Computed values

Formula	Space group	Case	Theory	Result
rhombohedral CaBi3Fe3TiO12	R3	with the lattice vectors of SrBi3Fe3TiO12	HSE06	mean distance to the nearest neighbour 1.997 Å; mean distance from the Ca site to its 12 nearest neighbours 2.848 Å
Co4PtRh3	R3m	at 10 GPa	r2SCAN	change in volume -4.142 %
orthorhombic lutetium gold tin sulfide (LuAuSnS3)	Cmcm	-	HSE06	calculated band gap 1.29 eV
hexagonal intermetallic MnNiGa	P63/mmc	-	r2SCAN-L	magnetic moment 1.10 μB/atom
monoclinic ordered ZnS0.6Se0.4	Cm	-	PBEsol	formation energy -0.75 eV/atom
monoclinic C7H3AtN4	P21	under 1.5 GPa pressure	rVV10	hole mass (harmonic mean over directions) 0.917 m_e
O1-NiO2	P-3m1	+1.6% uniaxial strain along [1-100], other dimensions held	r2SCAN+D3(BJ)	energy relative to the unstrained cell 2.994 meV/atom; uniaxial stress, positive in tension 6.090 GPa
tetragonal intermetallic Ta3Ni4	I4/mmm	-	PBEsol	bulk modulus 233 GPa